First-principles data

PBEsol+DMFT at 600 K with a fixed double counting, paramagnetic run on CaMnGe (#129) finished: DMFT spectral gap in the paramagnetic state = 0.0 eV, max. local √⟨m_z²⟩ (DMFT) = 3.67 μ_B, largest screened local moment along one axis from paramagnetic DMFT = 3.50 μ_B